Calculated properties

B- and P-doped silica glass with B:P:Si = 3:2:14 (simulated as Si28B6P4O75), reaction B-O + NH3 → B-NH2 + H-O of one molecule with one B-O bond, at one 1.37 Å bond picked for a low transition state, with the attacked B bonded to 3 O, and the leaving O to 1 B and 1 Si at an angle of 144° to the bond | r2SCAN+rVV10 (remark: the glass is a bond-switching model) | zero-point correction ΔE_ZPE for the intact molecule adjacent to the bond before reaction (vs. isolated molecule and pristine glass) 0.18 eV | ZPVE contribution to the reaction energy ΔE_r (w.r.t. the gas-phase reactant and guest-free glass) 0.13 eV
amorphous Si40C44H60 (SiC:H, [H] = 42 at.%), reaction Si-H + NH3 → Si-NH2 + H2 of one molecule with one Si-H bond, at one 1.5 Å bond picked for a low transition state, with the attacked Si bonded to 1 H and 3 C, and the leaving H to 1 Si | r2SCAN+rVV10 (remark: the glass is a bond-switching model) | zero-point correction ΔE_ZPE for the intact molecule adjacent to the bond before reaction (vs. isolated molecule and pristine glass) 0.07 eV | zero-point contribution to the reaction energy (referenced to the isolated molecule and the empty glass, by-product in the gas phase) -0.18 eV